With PBE0-D3(BJ)/SMD//B3LYP-D4, we obtain for the aqueous cleavage of the Ge-H bond of GeH(GeH3)2-H (a cluster model of germanium) by HF (2 further explicit waters, etchant at 1 mol/L, direct path with no adduct) (remark: this method missed its lab check) a Gibbs free energy of the reactant complex relative to the separated reactants at 25 °C of 23.7 kJ mol⁻¹, a relative Gibbs free energy of the TS for Ge–F formation, Ge–H cleavage and H transfer at 25 °C (separated reactants = 0) of 147.2 kJ mol⁻¹ and a Gibbs energy ΔG of the post-reactive complex relative to the reactants at infinite separation (25 °C) of 27.9 kJ mol⁻¹. Calculations on the aqueous cleavage of the Si-N bond of Si(OH)3-NHBH2 (a cluster model of SiBN) by F⁻ (3 further explicit waters, etchant at 1 mol/L, associative path) with PBE0-D3(BJ)/SMD//B3LYP-D4 (remark: this method missed its lab check) yield a Gibbs free energy of the reactant complex relative to the separated reactants at 25 °C of 5.0 kJ mol⁻¹, a Gibbs energy of activation Δ‡G for TS1 measured from the isolated reactants (formation of the Si-F bond, 25 °C) of 44.2 kJ mol⁻¹, a Gibbs free energy of the intermediate (adduct) relative to the separated reactants at 25 °C of 32.9 kJ mol⁻¹, a G(TS2) − G(separated reactants) for Si–N bond breaking with H transfer at 25 °C of 92.5 kJ mol⁻¹ and a Gibbs energy ΔG of the post-reactive complex relative to the reactants at infinite separation (25 °C) of -17.8 kJ mol⁻¹. Calculations on the aqueous cleavage of the Ge-O bond of Ge(OH)3-OGe(OH)3 (a cluster model of GeO2) by two HF (3 further explicit waters, etchant at 1 mol/L, its parts already together, associative path) with ωB97M-V/C-PCM//B3LYP-D4 (remark: this method missed its lab check) yield a Gibbs free energy of the reactant complex relative to the separated reactants at 25 °C of 34.0 kJ mol⁻¹, a Gibbs free energy of the first transition state (Ge-F bond formation and 2 H transfers) relative to the separated reactants at 25 °C of 49.8 kJ mol⁻¹, a Gibbs free energy at 25 °C of adduct intermediate Int1 referenced to the infinitely separated reactants of 17.5 kJ mol⁻¹, a relative free energy at 25 °C of the adduct formed as the second intermediate, with the sum of the isolated reactants set to zero of 17.7 kJ mol⁻¹, a ΔG‡ for Ge-O bond cleavage via TS3 measured from the separated reactants at 25 °C of 29.9 kJ mol⁻¹ and a Gibbs energy ΔG of the post-reactive complex relative to the reactants at infinite separation (25 °C) of 8.2 kJ mol⁻¹. Calculations on the aqueous oxidation of the Si-Si bond of SiH2(OH)-Si(GeH3)3 (a cluster model of SiGe) by HO2⁻ (3 extra explicit H2O, [etchant] = 1 M, multistep oxidation pathway) with LC-ωPBE-D3(BJ)/SMD//B3LYP-D4 (remark: this method missed its lab check) yield a Gibbs free energy of the reactant complex relative to the separated reactants at 25 °C of -9.8 kJ mol⁻¹, a Gibbs energy of activation Δ‡G for TS1 measured from the isolated reactants (formation of the Si-O bond, 25 °C) of 25.7 kJ mol⁻¹, a Gibbs free energy of the intermediate (adduct) relative to the separated reactants at 25 °C of 1.5 kJ mol⁻¹, a free energy of the second transition state (Si–O bond forming, Si–Si and O–O bonds breaking, hydrogen transfer) with respect to the isolated reactants at 25 °C of 35.3 kJ mol⁻¹ and a Gibbs energy ΔG of the post-reactive complex relative to the reactants at infinite separation (25 °C) of -503.7 kJ mol⁻¹. Calculations on acid hydrolysis of the Ga–P bond in the GaP cluster model Ga(OH)2(H2O)-PH2 by aqueous H3O⁺ (1 M etchant, +3 explicit H2O, hydrolytic cleavage) with PBE0-D3(BJ)/SMD//B3LYP-D4 (remark: this method missed its lab check; includes the metal's uptake of water; the metal may hold too few waters) yield a Gibbs free energy of the reactant complex relative to the separated reactants at 25 °C of -20.0 kJ mol⁻¹, a ΔG(TS1) vs. separated reactants (H transfer, 25 °C) of 34.6 kJ mol⁻¹, a Gibbs free energy of the intermediate (bond intact, no new ligand other than water on the metal) relative to the separated reactants at 25 °C of -1.4 kJ mol⁻¹ and a Gibbs energy ΔG of the post-reactive complex relative to the reactants at infinite separation (25 °C) of -11.0 kJ mol⁻¹. Calculations on acid hydrolysis of the In–N bond in the InN cluster model In(OH)2(H2O)-NH2 by aqueous H3O⁺ (1 M etchant, +3 explicit H2O, hydrolytic cleavage) with ωB97M-V/SMD//B3LYP-D4 (remark: this method missed its lab check; includes the metal's uptake of water; the metal may hold too few waters) yield a Gibbs free energy of the reactant complex relative to the separated reactants at 25 °C of -40.3 kJ mol⁻¹, a Gibbs free energy of activation for In–N bond cleavage at 25 °C relative to the separated reactants of 7.1 kJ mol⁻¹ and a Gibbs energy ΔG of the post-reactive complex relative to the reactants at infinite separation (25 °C) of -25.1 kJ mol⁻¹. Calculations on the aqueous oxidation of the Si-Si bond of Si(OH)3-SiH3 (a cluster model of silicon) by H2O2 (3 further explicit waters, etchant at 1 mol/L, multistep oxidation) with LC-ωPBE-D3(BJ)/SMD//B3LYP-D4 (remark: this method missed its lab check) yield a Gibbs free energy of the reactant complex relative to the separated reactants at 25 °C of 22.7 kJ mol⁻¹, a Gibbs free energy at 25 °C of adduct intermediate Int1 referenced to the infinitely separated reactants of 77.9 kJ mol⁻¹, a relative free energy at 25 °C of the adduct formed as the second intermediate, with the sum of the isolated reactants set to zero of 63.3 kJ mol⁻¹, a Gibbs energy of the third transition state relative to the separated reactants (Si-O forms, Si-Si breaks, O-O breaks and 2 H transfers, 25 °C) of 125.7 kJ/mol and a Gibbs energy ΔG of the post-reactive complex relative to the reactants at infinite separation (25 °C) of -523.5 kJ mol⁻¹. Calculations on the aqueous cleavage of the Si-C bond of Si(OH)3-CH2SiH3 (a cluster model of SiC or SiCO) by F⁻ with NH4⁺ (3 further explicit waters, etchant at 1 mol/L, its parts already together, associative path) with r²SCAN-D4/SMD//B3LYP-D4 (remark: this method missed its lab check) yield a Gibbs free energy of the reactant complex relative to the separated reactants at 25 °C of 6.8 kJ mol⁻¹, a Gibbs energy of activation Δ‡G for TS1 measured from the isolated reactants (formation of the Si-F bond, 25 °C) of 49.9 kJ mol⁻¹, a Gibbs free energy of the intermediate (adduct) relative to the separated reactants at 25 °C of 34.6 kJ mol⁻¹, a Gibbs energy of the Si–C cleavage/H-transfer transition state (TS2) at 25 °C measured from the reactants at infinite separation of 127.8 kJ mol⁻¹ and a Gibbs energy ΔG of the post-reactive complex relative to the reactants at infinite separation (25 °C) of -68.2 kJ mol⁻¹. Calculations on the GeH2(SiH3)-SiH3 + CH3C(O)OOH reaction in water (Ge-Si bond oxidation, cluster model of SiGe) (3 additional explicit water molecules, 1 M etchant, single-step oxidation) with ωB97M-V/SMD//B3LYP-D4 (remark: this method missed its lab check) yield a Gibbs free energy of the reactant complex relative to the separated reactants at 25 °C of 23.0 kJ mol⁻¹, a Gibbs energy of the transition state relative to the separated reactants (Ge-O forms, Si-O forms, Ge-Si breaks, O-O breaks and 2 H transfers, 25 °C) of 112.9 kJ/mol and a Gibbs energy ΔG of the post-reactive complex relative to the reactants at infinite separation (25 °C) of -400.9 kJ mol⁻¹. Calculations on Si–O bond cleavage in SiF3-OSi(OH)3 (a cluster model of SiO2) by HF in aqueous solution (3 extra explicit H2O, [etchant] = 1 M, associative pathway) with r²SCAN-D4/SMD//B3LYP-D4 (remark: this method missed its lab check) yield a Gibbs free energy of the reactant complex relative to the separated reactants at 25 °C of 13.3 kJ mol⁻¹, a G(TS1) − G(separated reactants) for Si–F bond formation with H transfer at 25 °C of 19.2 kJ mol⁻¹, a Gibbs free energy at 25 °C of adduct intermediate Int1 referenced to the infinitely separated reactants of -13.4 kJ mol⁻¹, a Gibbs free energy of TS2 (Si–O bond formation with H transfer) relative to the separated reactants at 25 °C of 14.8 kJ mol⁻¹, a relative free energy at 25 °C of the adduct formed as the second intermediate, with the sum of the isolated reactants set to zero of 10.8 kJ mol⁻¹ and a ΔG(separated reactants → adduct IM3) at 25 °C of -7.5 kJ mol⁻¹. With PBE0-D3(BJ)/SMD//B3LYP-D4, we obtain for the aqueous cleavage of the Si-O bond of Si(OH)3-OAl(OH)3⁻ (a cluster model of a silicate of Al) by water (helped by H3PO4) (3 extra explicit H2O, [etchant] = 1 M, associative pathway) (remark: this method missed its lab check; includes the metal's uptake of water; the metal may hold too few waters; forms with a further bridge, which can be much lower, were left out) a Gibbs free energy of the reactant complex relative to the separated reactants at 25 °C of -16.6 kJ mol⁻¹, a Gibbs energy of activation Δ‡G for TS1 measured from the isolated reactants (formation of the Si-O bond, 25 °C) of 65.6 kJ mol⁻¹, a Gibbs free energy at 25 °C of adduct intermediate Int1 referenced to the infinitely separated reactants of 49.7 kJ mol⁻¹, a relative free energy at 25 °C of the adduct formed as the second intermediate, with the sum of the isolated reactants set to zero of 41.2 kJ mol⁻¹, a ΔG‡ for Si-O bond cleavage via TS3 measured from the separated reactants at 25 °C of 48.2 kJ mol⁻¹ and a Gibbs energy ΔG of the post-reactive complex relative to the reactants at infinite separation (25 °C) of -9.7 kJ mol⁻¹. Calculations on Si–N bond cleavage in Si(CH3)2(NH2)-NHSiH3 (a cluster model of SiCN) by HF in aqueous solution (3 extra explicit H2O, [etchant] = 1 M, associative pathway) with r²SCAN-D4/SMD//B3LYP-D4 (remark: this method missed its lab check) yield a Gibbs free energy of the reactant complex relative to the separated reactants at 25 °C of -12.9 kJ mol⁻¹, a Gibbs energy of activation Δ‡G for TS1 measured from the isolated reactants (formation of the Si-F bond, 25 °C) of 8.4 kJ mol⁻¹, a Gibbs free energy at 25 °C of adduct intermediate Int1 referenced to the infinitely separated reactants of -26.9 kJ mol⁻¹, a relative free energy at 25 °C of the adduct formed as the second intermediate, with the sum of the isolated reactants set to zero of 18.4 kJ mol⁻¹, a relative Gibbs energy of TS3 (Si-N scission and H transfer, 25 °C, separated reactants = 0) of 19.2 kJ mol⁻¹ and a Gibbs energy ΔG of the post-reactive complex relative to the reactants at infinite separation (25 °C) of -61.2 kJ mol⁻¹. With ωB97M-V/SMD//B3LYP-D4, we obtain for the cleavage of the Si-Si bond in the Si model cluster Si(SiH3)(OH)2-SiH3 by HO2⁻ in aqueous solution with retention of the anion's O-O bond (3 extra explicit H2O, [etchant] = 1 M, associative pathway) (remark: this method missed its lab check) a Gibbs free energy of the reactant complex relative to the separated reactants at 25 °C of -13.8 kJ mol⁻¹, a Gibbs energy of activation Δ‡G for TS1 measured from the isolated reactants (formation of the Si-O bond, 25 °C) of 12.1 kJ mol⁻¹, a Gibbs free energy of the intermediate (adduct) relative to the separated reactants at 25 °C of -7.2 kJ mol⁻¹, a G_rel(TS2) for Si-Si scission and H transfer (T = 25 °C, isolated reactants = 0) of 11.1 kJ mol⁻¹ and a Gibbs energy ΔG of the post-reactive complex relative to the reactants at infinite separation (25 °C) of -109.6 kJ mol⁻¹. Calculations on the aqueous cleavage of the Si-O bond of SiF3-OSi(CH3)3 (a cluster model of a silylated oxide or low-k film) by HF (3 further explicit waters, etchant at 1 mol/L, associative path) with ωB97M-V/SMD//B3LYP-D4 (remark: this method missed its lab check) yield a Gibbs free energy of the reactant complex relative to the separated reactants at 25 °C of 27.2 kJ mol⁻¹, a Gibbs free energy of the first transition state (Si-F bond formation and 2 H transfers) relative to the separated reactants at 25 °C of 40.6 kJ mol⁻¹, a Gibbs free energy at 25 °C of adduct intermediate Int1 referenced to the infinitely separated reactants of 15.1 kJ mol⁻¹, a relative free energy ΔG of transition state 2 (Si–O bond making accompanied by 2 H transfers) at 25 °C with the separated reactants taken as zero of 33.5 kJ mol⁻¹, a relative free energy at 25 °C of the adduct formed as the second intermediate, with the sum of the isolated reactants set to zero of 0.0 kJ mol⁻¹ and a relative Gibbs energy of TS3 (Si-O scission and H transfer, 25 °C, separated reactants = 0) of 43.3 kJ mol⁻¹. Calculations on the aqueous oxidation of the Si-Si bond of Si(OSiH3)(SiH3)2-SiH3 (a cluster model of silicon under its native oxide) by peracetic acid (3 further explicit waters, etchant at 1 mol/L, multistep oxidation) with ωB97M-V/SMD//B3LYP-D4 (remark: this method missed its lab check) yield a Gibbs free energy of the reactant complex relative to the separated reactants at 25 °C of 25.1 kJ mol⁻¹, a Gibbs free energy of the intermediate (adduct) relative to the separated reactants at 25 °C of 69.0 kJ mol⁻¹, a free energy of the second transition state (Si–O bond forming, Si–Si and O–O bonds breaking, hydrogen transfer) with respect to the isolated reactants at 25 °C of 96.4 kJ mol⁻¹ and a Gibbs energy ΔG of the post-reactive complex relative to the reactants at infinite separation (25 °C) of -498.7 kJ mol⁻¹. Calculations on the aqueous cleavage of the Ge-S bond of Ge(OH)3-SGeH3 (a cluster model of sulfur-passivated germanium) by H2O2 (keeping its O-O bond) (3 extra explicit H2O, [etchant] = 1 M, associative pathway) with ωB97M-V/C-PCM//B3LYP-D4 (remark: this method missed its lab check) yield a Gibbs free energy of the reactant complex relative to the separated reactants at 25 °C of 18.5 kJ mol⁻¹, a Gibbs free energy of the first transition state (Ge-O bond formation and 2 H transfers) relative to the separated reactants at 25 °C of 68.5 kJ mol⁻¹, a Gibbs free energy at 25 °C of adduct intermediate Int1 referenced to the infinitely separated reactants of 57.7 kJ mol⁻¹, a ΔG of TS2 vs. separated reactants (H transfer, 25 °C) of 97.5 kJ mol⁻¹, a relative free energy at 25 °C of the adduct formed as the second intermediate, with the sum of the isolated reactants set to zero of 76.8 kJ mol⁻¹ and a ΔG‡ for Ge-S bond cleavage via TS3 measured from the separated reactants at 25 °C of 77.9 kJ mol⁻¹.